Simulation summary

* bixbyite Y$_{2}$O$_{3}$, pair made of Ca on the Y site and an interstitial H atom, charge -1, spin 1/2, on the Y site with 6 O at a mean 2.28 Å, about C1 symmetry, nucleus: Ca with 6 O at 2.36 to 2.38 Å, part of the defect, 4.15 Å from the atom with the most spin: PBEsol on HSE06 geometries (remark: this charge is never the stable one; the isotropic part lacks core polarization) isotropic ⁴³Ca hyperfine coupling a -3.14 MHz, axial ⁴³Ca hyperfine coupling b (A∥ = a + 2b) -0.55 MHz
* HCOOH* → COOH* + H* on Rh(100): rev-vdW-DF2 C-H distance in the transition state (breaking bond) 1.32 Å, magnitude of the transition state's imaginary frequency (rigid slab) 98 cm-1, net Bader charge on the adsorbate in the transition state -0.49 e, zero-point correction to the forward barrier -0.12 eV
* w-AlN, pair made of Hf on the Al site and S on the N site, charge +1, spin 1/2, about Cs symmetry, nucleus: Al with 4 N at 1.86 to 1.90 Å, 3.23 Å from the atom with the most spin, mean of 2 alike: DD-PBE0 on HSE06 geometries quadrupole coupling eQVzz/h of ²⁷Al -2.92 MHz, net spin on the atom (in its Voronoi cell) 0.006 electrons
* V interstitial in a-W$_{39}$Si$_{23}$N$_{38}$, relaxed from the largest voids, site-averaged: RPBE on r2SCAN geometries (remark: the same calculation in r2SCAN missed its lab check; a learned potential made the glass; the glass settled further at some sites; single hops understate the barrier to diffusion) barrier of the easiest single hop 1.41 eV, solution energy at the easiest hop's saddle (against bulk V) 1.06 eV